DFT results

PBEsol on HSE06 geometries run on IGZO in P2/m, no. 10, V(O)–V(O) center, Ga and Zn ordered in rows, charge +1, spin 1/2, on the O site with 3 In and 1 Zn at a mean 2.12 Å and the O site with 3 In and 1 Zn at a mean 2.12 Å, about C2h symmetry, nucleus: In with 4 O at 2.17 to 2.26 Å, 3.3 Å from the atom with the most spin, mean of 2 alike (remark: this charge is never the stable one; the isotropic part lacks core polarization) finished: Fermi contact hyperfine parameter a of ¹¹⁵In = -17.5 MHz, axial component of the ¹¹⁵In hyperfine tensor, (A∥ − a_iso)/2 = 19.1 MHz
hybrid DFT (HSE06) run on bixbyite In2O3 in Ia-3, Hf on In's site next to a vacancy of In, charge -1, spin 1/2, on the In site with 6 O at a mean 2.18 Å and the In site with 6 O at a mean 2.19 Å, about C1 symmetry, nucleus: In with 6 O at 2.14 to 2.20 Å, 4.5 Å from the atom with the most spin (remark: this charge is never the stable one; the isotropic part lacks core polarization) finished: Fermi contact hyperfine parameter a of ¹¹⁵In = -21.6 MHz, axial component of the ¹¹⁵In hyperfine tensor, (A∥ − a_iso)/2 = 1.11 MHz
DD-PBE0 on HSE06 geometries run on zinc-blende indium phosphide in F-43m, no. 216, Au(In) defect, charge +1, spin 3/2, about Td symmetry, nucleus: In with 4 P at 2.56 to 2.57 Å, 8.33 Å from the atom with the most spin, mean of 12 alike (remark: the ground state is unsure; the isotropic part lacks core polarization) finished: Fermi contact hyperfine parameter a of ¹¹⁵In = -1.33 MHz, axial component of the ¹¹⁵In hyperfine tensor, (A∥ − a_iso)/2 = 0.68 MHz